Formula	Symmetry	System	Method	Remark	Result
gas-phase reaction B(NEt2)3 + NH3 → B(NH2)(NEt2)2 + HNEt2	-	-	ωB97M-V//PBE0-D3(BJ)	not checked against measurements	reaction enthalpy at 298 K -1.5 kJ/mol; Gibbs energy of reaction at 298 K and 1 bar -16 kJ/mol; Gibbs energy of reaction at 500 K and 1 bar -30 kJ/mol; Gibbs energy of reaction at 700 K and 1 bar -43 kJ/mol
polar orthorhombic (Pca21) HfO2 with Be on 3.12% of the cation sites and compensating vacancies on 1.56% of the O sites	-	(001) film at -2% biaxial strain, one quasi-random Hf31BeO63 cell	LDA	not checked against measurements	mean static permittivity (at fixed strain) 20.4; static permittivity normal to the film (at fixed strain) 21.9; mean optical permittivity 5.09; static permittivity along the long axis a (at fixed strain) 17.7; static permittivity along b (at fixed strain) 21.6; static permittivity along the polar axis c (at fixed strain) 21.9
rutile cell of 12 TiO2 formula units with 2 Ti replaced with Nd and 1 O atom removed	-	lowest arrangement found, stress-free, space group P1, the ideal rutile cell's axes a ≤ b	PBEsol	the same calculation in PBEsol on the r2SCAN+rVV10 structure missed its lab check; the rutile cell is partly reconstructed; the rutile cell can't hold a distortion that may lower it	optical permittivity along a 6.05; optical permittivity along b 6.29; optical permittivity along c 6.32
antiperovskite Y3TlC	Pm-3m	r2SCAN structure	PBEsol	its Fermi surface is small, so slight doping could change this greatly	mean Fermi velocity 1.94 ×10⁵ m/s
one added water molecule (whole or as two hydroxyls) in amorphous In-Ga-Zn oxide (In:Ga:Zn = 5:1:3)	-	at a site beside a void where it rests at charge 0 as two hydroxyls, with O bonded to In at 2.15 Å, In at 2.31 Å, and O bonded to Zn at 2.25 Å, In at 2.35 Å, In at 2.42 Å, Fermi level at the conduction band minimum, against water vapour	HSE06 (relaxed in HSE06)	a learned potential made the glass; not checked against measurements, and a related check on crystals missed; without dispersion; one site in one model; includes a lasting rearrangement of the glass	formation energy (charge 0) -1.01 eV
zinc-blende GaAs	F-43m	Ga-site Cr, net spin 2 μB at charge +1 and 3 μB at charge 0	HISS + one-dimensional multiphonon theory with HSE06 coupling	may be a broken-symmetry spin state; such values missed their lab check badly, and real capture can be far faster	direct multiphonon capture cross-section at 300 K (hole capture at charge 0) 3.2e-15 cm²
near-interface Ga dangling bond with three N back-bonds at SiO2 on both polar faces of GaN	-	0.7 Å into the GaN from interface 1, the Ga face, (0001), of GaN against SiO2, total charge 0, reaction: Ga• + NH3 → Ga-NH2 + H	HISS + transition-state theory with a kT/h prefactor	one path at one site in one model; the dangling bond's spin starts on another atom; the released atom ends up bonded, not free; not checked against measurements	log10 of the zero-point-corrected forward rate per second (at 125 °C) -2.3; log10 of the zero-point-corrected forward rate per second (at 400 °C) 4.1
P-doped amorphous SiO2 (PSG) with eight Si atoms for every P atom (simulation cell Si32P4O74)	-	reaction P=O + H2O → P(OH)-OH of one molecule with one P=O bond, at one 1.45 Å bond picked for a low transition state and for a low product, with the attacked P bonded to 4 O, and the double bond's O to 1 P	rev-vdW-DF2 on r2SCAN+rVV10 geometries	not checked against measurements; the glass is a bond-switching model	energy of the molecule beside the bond before it reacts (relative to the free gas and the empty glass) -0.23 eV
WC (tungsten carbide)	P-6m2	substrate-free layer, 0.71 nm thick, parallel to the (0001) plane, 5 atomic layers, both faces W-terminated	RPBE on rescaled r2SCAN geometries	not checked against measurements	excess energy over the bulk crystal (0 K, surplus atoms referred to W metal) 0.592 eV/atom; excess energy per nominal surface area (0 K, surplus atoms referred to W metal) 3.18 J/m²
4H-SiC	-	C interstitial, in its lowest form at each charge	HSE06	not checked against measurements	relaxation volume (charge +1, Fermi level at the valence band top) 11.7 Å³; relaxation volume (charge +1, Fermi level at the conduction band bottom) 12.1 Å³; slope of the formation energy with tensile biaxial strain in the (001) plane (charge +1, Fermi level at the valence band top) -352 meV/%; slope of the formation energy with tensile strain under uniaxial stress along [100] (charge +1, Fermi level at the valence band top, minimum over orientations) -215 meV/%; slope of the formation energy with tensile strain under uniaxial stress along [100] (charge +1, Fermi level at the valence band top, maximum over orientations) -73 meV/%
CoSi (cobalt silicide)	P213	substrate-free layer, 1.1 nm thick, parallel to the (100) plane, 20 atomic layers, both faces Co/Si-terminated and cut 0.87 Å above the next Co/Si layer, with 5.2 F atoms/nm² adsorbed in an ordered layer on the top face	r2SCAN	magnetic here, unlike the bulk, perhaps spuriously; functionals differ widely on its moments	density of states at the Fermi level (per atom of the conductor) 0.304 states/(eV atom)
breakdown of CCHNC already adsorbed on nickel (111) into CHC* and CN*	-	-	harmonic transition-state theory on optB88-vdW//rev-vdW-DF2	the same calculation in rev-vdW-DF2 missed its lab check on barriers	log10 of the forward rate constant in s⁻¹ (200 °C) 2.6; log10 of the forward rate constant in s⁻¹ (300 °C) 4.5; log10 of the forward rate constant in s⁻¹ (400 °C) 5.9; log10 of the backward rate constant in s⁻¹ (300 °C, per site at unit coverages) 3.6
amorphous SiO2 terminated with free OH groups at 1.4 per nm²	-	etch step (*O)3Si(OH) + HF(g) + HF(g) → (*O)3SiF + HF(g) + H2O(g) (HF replacing OH, with a second HF as the proton's relay), at the Si that starts bonded to O at 1.62, O at 1.63, O at 1.65 and O at 1.66 Å, whose 1.62 Å bond breaks, 1.45 nm² cell	HSE06-D3(BJ)//r2SCAN+rVV10	r2SCAN+rVV10 missed its lab check on barriers; a higher saddle may lie on the way; one patch of a glass that a learned potential made; one site of one small amorphous model; the surface is metastable, as it has a lower form	activation barrier (from the adsorbed state) 1.04 eV; transition-state energy (relative to the separated reactants) -0.23 eV; reverse barrier (from the adsorbed products) 0.60 eV; overall barrier (largest rise from any state to a later one, desorption included) 1.05 eV
Σ3 (111)[1-10] symmetric tilt grain boundary in CsCl-type RhAl	-	-	PBEsol	not checked against measurements	grain boundary energy 1.710 J/m²
5-layer stack of WSe2 in AbA CaC AbA CaC AcA stacking	-	sites lettered from the bottom, anions in capitals	HSE06 on r2SCAN+rVV10 geometries	not checked against measurements	mean electrostatic potential at layer 2's atoms minus layer 1's (from the bottom) 51.0 mV; mean electrostatic potential at layer 3's atoms minus layer 2's (from the bottom) -43.5 mV; mean electrostatic potential at layer 4's atoms minus layer 3's (from the bottom) 43.9 mV; mean electrostatic potential at layer 5's atoms minus layer 4's (from the bottom) -7.2 mV
C at the coincidence interface of Cu(111) with bcc Ta(110)	-	most stable interstitial site, one solute atom per 0.78 nm², matched at 14:10 surface cells, rotated by 10.2°, Ta strained by 3.1% and -2.7%	r2SCAN	not checked against measurements; an idealized interface, with no sites tried inside the Ta	segregation energy from an interstitial site in bulk Cu (negative if bound) -3.35 eV